Calculated properties

With r²SCAN, we obtain for Ca1 Ga2 Ni4 Y2 (space group C2/m) an occupation n_4p per Ga atom of 2.8 and a gallium 4p band centre (filled states only, Fermi level at zero) of -2.79 eV.

Calculations on Ce1 Cr1 Ge3 (space group P63/mmc) with r²SCAN yield an occupation n_5d per Ce atom of 2.2, a cerium 5d band centre (filled states only, Fermi level at zero) of -3.70 eV, an occupation n_4f per Ce atom of 1.2, a cerium 4f band centre (filled states only, Fermi level at zero) of -0.59 eV, an occupation n_3d per Cr atom of 5.1 and a chromium 3d band centre (filled states only, Fermi level at zero) of -2.35 eV.

Calculations on Ir3 La2 Mn1 Sb4 (space group P-4m2) with r²SCAN yield an occupation n_5d per Ir atom of 8.2, an iridium 5d band centre (filled states only, Fermi level at zero) of -2.83 eV, an occupation n_5s per Sb atom of 1.5, an antimony 5s band centre (filled states only, Fermi level at zero) of -10.34 eV, an occupation n_5p per Sb atom of 3.4 and an antimony 5p band centre (filled states only, Fermi level at zero) of -4.05 eV.

Calculations on As2 Ca1 Sr1 (space group P-62m) with r2SCAN+rVV10 yield an occupation n_4s per As atom of 1.7, an arsenic 4s band centre (filled states only, Fermi level at zero) of -10.24 eV, an occupation n_4p per As atom of 4.4 and an arsenic 4p band centre (filled states only, Fermi level at zero) of -2.15 eV.

Calculations on Br1 I2 Rh1 (space group C2/m) with r2SCAN+rVV10 yield an occupation n_4d per Rh atom of 8.0, a rhodium 4d band centre (filled states only, valence band top at zero) of -2.40 eV, an occupation n_5p per I atom of 5.0, an iodine 5p band centre (filled states only, valence band top at zero) of -2.59 eV, an occupation n_4p per Br atom of 5.3 and a bromine 4p band centre (filled states only, valence band top at zero) of -3.04 eV.

Calculations on C13H15CuN3O6S (space group P-1) with r2SCAN+rVV10 yield an occupation n_2p per C atom of 2.6, a carbon 2p band centre (filled states only, valence band top at zero) of -5.44 eV, an occupation n_2p per O atom of 4.9, an oxygen 2p band centre (filled states only, valence band top at zero) of -3.57 eV, an occupation n_3p per S atom of 1.3 and a sulfur 3p band centre (filled states only, valence band top at zero) of -6.50 eV.

Calculations on Sc3AsS (space group Pnma) with r²SCAN yield an occupation n_3p per S atom of 4.7 and a sulfur 3p band centre (filled states only, Fermi level at zero) of -5.54 eV.

With r2SCAN+rVV10, we obtain for Ba3 P4 Sn2 (space group C2/c) an occupation n_5p per Ba atom of 6.0, a barium 5p band centre (filled states only, valence band top at zero) of -13.32 eV, an occupation n_5s per Sn atom of 1.3, a tin 5s band centre (filled states only, valence band top at zero) of -8.19 eV, an occupation n_5p per Sn atom of 2.5 and an occupation n_3p per P atom of 4.4.

With r2SCAN+rVV10, we obtain for Cl12 Re2 S1 (space group P21/m) an occupation n_5d per Re atom of 5.0, a rhenium 5d band centre (filled states only, valence band top at zero) of -3.37 eV, an occupation n_3p per S atom of 2.6, a sulfur 3p band centre (filled states only, valence band top at zero) of -7.13 eV, an occupation n_3p per Cl atom of 5.2 and a chlorine 3p band centre (filled states only, valence band top at zero) of -3.18 eV.

With r²SCAN, we obtain for Hf2 Li2 Mn1 Se6 (space group C2/m) an occupation n_3d per Mn atom of 5.3, a manganese 3d band centre (filled states only, valence band top at zero) of -2.88 eV, an occupation n_5d per Hf atom of 2.6, an occupation n_4p per Se atom of 4.8 and a selenium 4p band centre (filled states only, valence band top at zero) of -2.71 eV.

With r²SCAN, we obtain for Au3 Ga1 La2 Zn4 (space group P-4m2) an occupation n_3d per Zn atom of 10, a zinc 3d band centre (filled states only, Fermi level at zero) of -7.46 eV, an occupation n_4s per Ga atom of 1.5, a gallium 4s band centre (filled states only, Fermi level at zero) of -6.24 eV, an occupation n_4p per Ga atom of 2.9 and a gallium 4p band centre (filled states only, Fermi level at zero) of -2.69 eV.

Calculations on Cd1 Co1 O8 Pu2 (space group Cmmm) with r2SCAN+U yield an occupation n_4d per Cd atom of 9.9, a cadmium 4d band centre (filled states only, valence band top at zero) of -6.81 eV, an occupation n_3d per Co atom of 7.1, a cobalt 3d band centre (filled states only, valence band top at zero) of -2.84 eV, an occupation n_6d per Pu atom of 1.5 and a plutonium 6d band centre (filled states only, valence band top at zero) of -3.82 eV.

Calculations on Ge2 La1 Mg1 (space group Pnma) with r²SCAN yield an occupation n_4p per Ge atom of 3.1 and a germanium 4p band centre (filled states only, Fermi level at zero) of -3.16 eV.

Calculations on In1 Rb1 S2 (space group I4/mcm) with r2SCAN+rVV10 yield an occupation n_4p per Rb atom of 6.0, a rubidium 4p band centre (filled states only, valence band top at zero) of -9.98 eV, an occupation n_5s per In atom of 0.9, an indium 5s band centre (filled states only, valence band top at zero) of -5.45 eV, an occupation n_5p per In atom of 1.5 and an occupation n_3p per S atom of 4.9.

With r2SCAN+rVV10, we obtain for C18H12N2NiO4 (space group C2/m) an occupation n_2p per C atom of 2.6, a carbon 2p band centre (filled states only, valence band top at zero) of -5.41 eV, an occupation n_2p per O atom of 4.7 and an oxygen 2p band centre (filled states only, valence band top at zero) of -4.04 eV.

With r²SCAN, we obtain for Sc3Ir4Ga (space group Pmmm) an occupation n_4p per Ga atom of 2.4 and a gallium 4p band centre (filled states only, Fermi level at zero) of -4.40 eV.

With r²SCAN, we obtain for Au2 Cu1 Ge1 (space group P4/mmm) an occupation n_5d per Au atom of 9.7, a gold 5d band centre (filled states only, Fermi level at zero) of -4.86 eV, an occupation n_3d per Cu atom of 9.8, a copper 3d band centre (filled states only, Fermi level at zero) of -2.54 eV, an occupation n_4s per Ge atom of 1.8 and a germanium 4s band centre (filled states only, Fermi level at zero) of -7.98 eV.

Calculations on Hf1 K2 O6 Pu1 (space group Fm-3m) with r2SCAN+U yield an occupation n_3p per K atom of 6.0, a potassium 3p band centre (filled states only, valence band top at zero) of -12.06 eV, an occupation n_6d per Pu atom of 1.6, a plutonium 6d band centre (filled states only, valence band top at zero) of -3.55 eV, an occupation n_5f per Pu atom of 4.7 and a plutonium 5f band centre (filled states only, valence band top at zero) of -2.36 eV.

With r2SCAN+rVV10, we obtain for Au3 Bi2 Cs3 (space group R-3m) an occupation n_5p per Cs atom of 6.0, a cesium 5p band centre (filled states only, valence band top at zero) of -9.40 eV, an occupation n_5d per Au atom of 9.8, a gold 5d band centre (filled states only, valence band top at zero) of -3.34 eV, an occupation n_6s per Bi atom of 1.8 and a bismuth 6s band centre (filled states only, valence band top at zero) of -10.39 eV.

With r2SCAN+rVV10, we obtain for Cd1 Cs1 Ho1 Te3 (space group Cmcm) an occupation n_5p per Cs atom of 6.0, a cesium 5p band centre (filled states only, valence band top at zero) of -8.57 eV, an occupation n_5d per Ho atom of 1.9, an occupation n_4d per Cd atom of 10, a cadmium 4d band centre (filled states only, valence band top at zero) of -8.57 eV and an occupation n_5s per Te atom of 1.8.

Calculations on Cu1 Ge2 O6 Zn1 (space group C2/c) with r2SCAN+U yield an occupation n_4p per Ge atom of 1.0, a germanium 4p band centre (filled states only, valence band top at zero) of -4.76 eV, an occupation n_2p per O atom of 5.1 and an oxygen 2p band centre (filled states only, valence band top at zero) of -3.11 eV.

With r²SCAN, we obtain for Cl1 F6 Na3 Sn2 (space group R-3c) an occupation n_5s per Sn atom of 1.6, a tin 5s band centre (filled states only, valence band top at zero) of -3.52 eV, an occupation n_5p per Sn atom of 1.0, a tin 5p band centre (filled states only, valence band top at zero) of -3.05 eV, an occupation n_3p per Cl atom of 5.6 and a chlorine 3p band centre (filled states only, valence band top at zero) of -1.38 eV.

Calculations on C7H8Cu2N16 (space group P-1) with r2SCAN+rVV10 yield an occupation n_3d per Cu atom of 9.3, a copper 3d band centre (filled states only, valence band top at zero) of -2.47 eV, an occupation n_2p per C atom of 2.8, a carbon 2p band centre (filled states only, valence band top at zero) of -5.83 eV, an occupation n_2p per N atom of 3.2 and a nitrogen 2p band centre (filled states only, valence band top at zero) of -5.29 eV.

Calculations on A-site-ordered perovskite TmCu3Fe4O12 (space group Im-3) with r2SCAN+U yield an occupation n_2p per O atom of 5.1 and an oxygen 2p band centre (filled states only, valence band top at zero) of -3.09 eV.